Simulation summary

compound	space group	system	functional	remark	result
dissociation of BF3(OH2) into BF2(OH2) and F in the gas phase	-	-	ωB97M-V//ωB97X-D3(BJ)	not checked against measurements	dissociation energy at 0 K 7.44 eV
gaseous SiEt(NMe2)	-	name: (dimethylamido)(ethyl)silicon	ωB97M-V//ωB97X-D3(BJ)	not checked against measurements	ionisation energy (vertical) 7.88 eV; adiabatic IE 7.49 eV
bare W(110)	-	C atom (bonded to H, 2 C and Ru, and to W of the surface) of intact adsorbed RuCp2, coverage 0.88 per nm²	PBEsol ΔSCF on r2SCAN+rVV10 geometries	its lab check passed, but had no case like this; partly dissociated, with a bond stretched by over 18%	C 1s core-level binding energy relative to EF (calibrated against one experimental peak) 284.74 eV
intermediate of the gas-phase ligand exchange MoH2Cp2 + AlH3 → MoH3Cp + AlH2Cp	-	spin multiplicity 1, containing both the breaking and the forming bonds	ωB97X-D3(BJ)	-	ΔS(298 K, 1 bar) relative to separated reactants -155.2 J/(mol K); internuclear distance R(Mo–Al) of the additional bond between the two reactant fragments 3.05 angstrom; Mayer bond order (MBO) of the additional Mo–Al bond linking the reactants 0.26; Hirshfeld partial charge summed over the first reactant's atoms 0.20 e
InP	F-43m	intrinsic stacking fault on (111), under 2% tensile biaxial strain in the plane	PBEsol on r2SCAN geometries	-	potential energy offset for electrons across the fault, cation-face side minus anion-face side 0.040 eV
2×1-reconstructed Si(001) with rebonded SB steps, otherwise H-terminated	-	reaction SiH2Cl2(g) → SiH2Cl* + Cl* (dissociative adsorption) at the two atoms of the upper terrace's last dimer (bare Si and bare Si), slab model with a 4.73 nm² lateral cell	transition-state theory on rev-vdW-DF2//r2SCAN+rVV10	r2SCAN+rVV10 missed its lab check on barriers	log10[k(800 °C)/s⁻¹], starting from the adsorbed state 11.2
solid Hf(acac)3(OiPr)	-	molecular crystal, space group Pna21, 4 formula units per primitive cell, hypothetical packing copied from the Zr analogue	PBE0-D4//rev-vdW-DF2	the same calculation in rev-vdW-DF2 missed its lab check on differences between like compounds	electronic sublimation energy (no vibrational corrections) 128.4 kJ mol⁻¹; enthalpy of sublimation at 298 K, estimated as the static sublimation energy minus 2RT 123.4 kJ mol⁻¹; static sublimation energy (D4 dispersion term only) 148.5 kJ mol⁻¹
gaseous SiMe3(dmae)	-	name: (2-dimethylaminoethoxy)trimethylsilane	PBE0-D3(BJ)//ωB97X-D3(BJ)	not checked against measurements	ionisation energy (vertical) 8.12 eV; adiabatic IE 7.16 eV
Cl on O's site in amorphous InGaZnO4	-	at an O site originally bonded to Zn at 1.97 Å, In at 2.06 Å, In at 2.20 Å, In at 2.21 Å	DD-PBE0	a learned potential made the glass; not checked against measurements; one site in one model	reaction energy Er for occupying the vacant O site from ½Cl2 (charge state going from 0 to +1, electron chemical potential at the CBM, negative if downhill) -0.75 eV; reaction energy Er for occupying the vacant O site from ½Cl2 (charge state going from +2 to +1, electron chemical potential at the CBM, negative if downhill) -2.08 eV
clean (0001) face of Al2O3 in the alpha phase	-	surface Al atom (bonded to 5 O; 1.5 Å below the adsorbate-free surface's top heavy atom; one of 2 alike) beside reacted SiHCl3 (split into Cl2HSi (on Al and O) and Cl (on Al)), coverage = 0.73/nm2	r2SCAN ΔSCF on r2SCAN+rVV10 geometries	its lab check passed, but had no case like this; its calibration, in a metal, may not carry over; other products may be lower	aluminum 2p3/2 ionisation energy referred to the adsorbate-free surface's vacuum level after calibration against a single measured line 78.88 eV
otherwise clean GaAs(110) surface	-	reaction H* + H* → H2(g) (recombinative desorption) at two top atoms that surface each other across a trough (Ga-H and As-H), slab model with a 1.35 nm² lateral cell	RPBE//r2SCAN+rVV10	r2SCAN+rVV10 missed its lab check on barriers	activation energy Ea 0.56 eV; activation energy of the reverse reaction starting from the adsorbed products 1.00 eV
antipolar orthorhombic ZrO2 (space group Pbca) in which scandium substitutes for 3.12% of the cations and fluorine for 1.56% of the anions	-	fully relaxed Zr31ScO63F supercell, one special quasi-random structure	DFT (PBEsol)	not checked against measurements	smallest pseudocubic lattice constant 5.021 angstrom; intermediate pseudocubic lattice constant 5.074 angstrom; long-axis lattice parameter of the pseudocubic cell 5.246 angstrom
product complex of the gas-phase reaction Al(CH3CH(CH3)O)(CH3)2 + Si(OCH3)(OSiH3)3 → Al(CH3O)(CH3)2 + Si(OSiH3)3(OCH(CH3)2)	-	singlet; second reactant: a molecular model of a methoxy group; surface modeled: silica	ωB97X-D3(BJ)	-	ΔS(298 K, 1 bar) relative to separated reactants -259.4 J/(mol K); Hirshfeld partial charge summed over the first reactant's atoms 0.10 e
TiO2 in the rutile structure with Zr occupying 1 of the Ti sites in 8 formula units	-	stress-free, space group C2/m, the ideal rutile cell's axes a ≤ b	PBEsol on r2SCAN+rVV10 geometries	not checked against measurements	average Born effective charge of O along the a axis -3.00 e; site-averaged b-axis Born effective charge of oxygen -3.00 e; mean Z*cc(O) -3.67 e
oxygen vacancy near the a-Al2O3/a-SiO2 interface	-	site in the amorphous Al2O3 film, 4.1 Å off interface 2, CN = 3 (Al)	HSE06 hybrid DFT	one site in one model; the carrier is trapped on other atoms nearby; this method missed its lab check	one third of the trace of the 27Al hyperfine tensor A, atom with the most spin, charge state +1 1422.0 MHz
isolated neutral Si–Br atom pair	-	lowest-energy state found, zero impact parameter, as a function of c.m. collision energy	scalar-relativistic MP2	not checked against measurements	internuclear separation at closest approach for E = 1000 eV 0.502 angstrom; internuclear separation at closest approach for E = 3000 eV 0.3284 angstrom
pristine (100) surface of TiN	-	reaction Mo(NMe2)4 → C8H23MoN4* + H* (by C-H scission, on the surface's metal atoms; Mo(NMe2)4 = tetrakis(dimethylamido)molybdenum) at a full inhibitor layer of bis(dimethylamino)dimethylsilane (bound by SiMe2(NMe2)2 → SiC4H12N* + C2H6N*; 1.1 per nm²), A = 1.78 nm², P = 10 Pa	transition-state theory on r2SCAN+rVV10	not checked against measurements; assumes that the H is carried off; its electronic state is in doubt; other bonds change too; with estimated vibrations	log10 of net reaction events per site per second at 150 °C, disregarding competing reactions -18.6; log10 of net reaction events per site per second at 250 °C, disregarding competing reactions -16.3; log10 of net reaction events per site per second at 350 °C, disregarding competing reactions -14.8
hydroxylated anatase TiO2(001), with 4.7 terminal OH per nm²	-	N atom (in C4H12N2Ti; bonded to 2 C and Ti) of the adsorbed product of the step O-H* + O-Ti(NMe2)3* → (O)2Ti(NMe2)2* + HNMe2 (earlier: Ti(NMe2)4 binds at O-H and loses NMe2 as HNMe2), coverage 0.78 per nm²	r2SCAN+rVV10	the real surface's full reconstruction is left out; the product may have lower forms	N-C bond distance 1.45 angstrom; N-Ti bond distance 1.92 angstrom; Δz above the uppermost heavy atom of the adsorbate-free surface 2.1 angstrom
reaction Mo(CH3NCH2)(N(CH3)2)3* → Mo(N(CH3)2)3* + CH3NCH2* on Si-terminated hexagonal MoSi2(10-11)	-	-	r2SCAN+rVV10//rev-vdW-DF2	this method puts whole depositions too far uphill	ΔEr (each adsorbed species calculated separately) -1.31 eV
isolated neutral Na–Zn atom pair	-	lowest-energy state found, μ > 0 for Zn(δ+) polarity	scalar-relativistic r2SCAN	-	dipole moment μ at an interatomic distance of 1.6 Å 0.71 D; dipole moment μ at an interatomic distance of 1.8 Å 0.39 D; dipole moment μ at an interatomic distance of 2 Å -0.01 D; dipole moment μ at an interatomic distance of 2.2 Å -0.40 D; dipole moment μ at an interatomic distance of 2.4 Å -0.71 D; dipole moment μ at an interatomic distance of 2.6 Å -0.93 D
the reaction SiCl2I2* → SiCl2I* + I* on Si-terminated NiSi2(111)	-	-	r2SCAN+rVV10//rev-vdW-DF2	the same calculation in rev-vdW-DF2 missed its lab check	forward activation barrier from the adsorbed reactant 0.47 eV; TS energy vs. gas-phase reactant -0.14 eV
HF-induced splitting of GeCl2(OH)-OGeH3 (GeO2 model cluster) at its Ge–O bond under aqueous conditions	-	associative attack at 1 molar etchant, with 3 more water molecules included explicitly	ωB97M-V/SMD//B3LYP-D4	this method missed its lab check; the vibrations don't confirm a saddle	relative electronic energy of TS3 (Ge-O scission, separated reactants set to zero) -17.6 kJ mol⁻¹
scandium-doped wurtzite GaN (33.3% of cation sites)	-	(0001) thin film under +3% biaxial strain, one quasirandom Ga32Sc16N48 supercell, monodomain state	DFT (PBEsol)	not checked against measurements	piezoelectric coefficient e33 2.86 C m⁻²; piezoelectric coefficient e31 -0.39 C m⁻²; piezoelectric coefficient e15 -0.10 C m⁻²; piezoelectric stress constant e31,f of a clamped thin film -2.35 C m⁻²
free-standing (110) slab of monoclinic (P21/c) Hf0.5Zr0.5O2 with 8 cation layers	-	alternating planes of hafnium and zirconium, uptake of 1 H2O per 38 Å² cell on each face	r2SCAN+rVV10	not checked against measurements; sensitive to the arrangement of H	⟨dM–O⟩ for μ_3-O at the higher-E_vac surface 2.10 angstrom; average Bader charge of O bonded to 3 cations at the surface with the higher vacuum level -1.30 e; average bond length of OH bonded to 1 cation on the surface with the higher vacuum level 2.06 angstrom; mean Bader charge on OH coordinated to 1 cation on the higher-vacuum-level side -0.68 e; average bond length d of OH with 2 cation neighbors on the higher-vacuum-level side 2.12 angstrom; average Bader charge q(OH) at sites with 2 nearest-neighbour cations on the face of higher vacuum level -0.67 e
perovskite-type CaTiO3 in which tin replaces 4 of the titanium atoms in 8 formula units	-	SQS, no configurational averaging, zero stress, space group: P1	HSE06 on r2SCAN+rVV10 geometries	not checked against measurements	calculated band gap Eg 4.7 eV
amorphous-phase Al3O3N	-	one Ar atom, closest guest–host pair Ar···O at 2.42 Å, in one cell's bottleneck, bounded by a ring of 5 Al, 1 N and 4 O and centred 1.76 Å from the nearest atom of the glass without the guest	r2SCAN+rVV10	a learned potential made the glass; bonds of the glass change	hop length d over the migration barrier 5.1 angstrom; largest net host-atom displacement for the hop across the barrier 1.1 angstrom; single-jump Ea from the less stable side (coarser settings) 1.24 eV; ETS − E(deeper site) for that single hop at coarser settings 2.14 eV
amorphous 3:1:2 indium-gallium-zinc oxide	-	Ga atom (bonded to 5 O at 1.87 to 2.07 Å), defect-free quenched configuration #4	r2SCAN meta-GGA	such values missed their lab check; a learned potential made the glass	gallium-71 quadrupolar coupling C_Q -13.1 MHz; quadrupolar asymmetry 0.19
SiH3 on clean CoSi2(111) with a Si-Co-Si trilayer termination	-	intact molecule, surface coverage 0.91 nm^-2	RPBE	not checked against measurements	electronic adsorption energy ΔE_ads, exothermic negative -2.05 eV
amorphous HfO2 with 6.7 OH per 100 Å² of surface	-	(cyclopentadienyl)tris(dimethylamido)hafnium adsorbed on a full inhibitor layer of ethanethiol (bound by EtSH + OH* → C2H5S* + H2O; 3.3 per nm²), less one molecule per cell,, A = 1.19 nm², P = 10 Pa	transition-state theory on HSE06-D3(BJ)//r2SCAN+rVV10	not checked against measurements; one patch of a glass that a learned potential made; with estimated vibrations	lg θeq for molecular adsorption at 250 °C, with no reactions considered -2.0
O-transfer step from adsorbed CH2CH(CH2)O to the Ir(211) surface, CH2CH(CH2)O* → CH2CHCH2* + O*	-	-	rev-vdW-DF2	-	dTS(C-O), breaking bond 2.03 angstrom; ν_imag of the transition state (magnitude, slab frozen) 383 1/cm; Bader charge on the adsorbate in the transition state (net) -0.68 e; zero-point energy correction to the forward activation energy -0.06 eV
an isolated pair of neutral F and Lu atoms	-	lowest electronic state found, classical scattering by the repulsive part of the potential, by centre-of-mass energy	scalar-relativistic MP2	not checked against measurements	σm at 100 eV 2.85 Å²; σm at 300 eV 1.77 Å²; σm at 1000 eV 0.946 Å²; σm at 3000 eV 0.467 Å²
substitutional C at one S site next to a vacant S site in the same S plane of freestanding single-layer 2H-MoS2	-	-	r2SCAN+rVV10 + SOC	such values missed their lab check	trap level Et − Ev (0/1+) -0.24 eV; trap depth Ec − Et (0/1+) 1.97 eV; ε(+1/0) − E_vac -6.37 eV; trap level Et − Ev (1-/0) 1.07 eV; trap depth Ec − Et (1-/0) 0.66 eV; ε(0/-1) − E_vac -5.05 eV